clean anatase TiO2(101), surface Ti atom (bonded to 5 O and H; 0.8 Å below the adsorbate-free surface's top heavy atom) beside intact adsorbed SiHMe3, areal coverage of 0.86 per square nanometer | PBEsol ΔSCF on r2SCAN+rVV10 geometries (remark: its lab check passed, but had no case like this; its calibration, in a metal, may not carry over; less sure for a transition metal in a compound) | EB(Ti 2p3/2) (adsorbate-free surface E_vac = 0, calibrated to one experimental line): 462.86 eV
TiN(111), with a full layer of NH in the places of the next N, surface Ti atom (bonded to 3 N, and to 2 F of the adsorbate; 1.0 Å above the adsorbate-free surface's top heavy atom) beside reacted XeF2 (split into Xe (with no bond to the surface) and 2 × F (on Ti)), coverage 1.08 per nm² | r2SCAN ΔSCF on r2SCAN+rVV10 geometries (remark: its lab check passed, but had no case like this; an idealized termination; its calibration, in a metal, may not carry over; other products may be lower) | Ti 2p3/2 core-level binding energy (CLBE, Fermi-level reference, aligned to one measured peak): 456.28 eV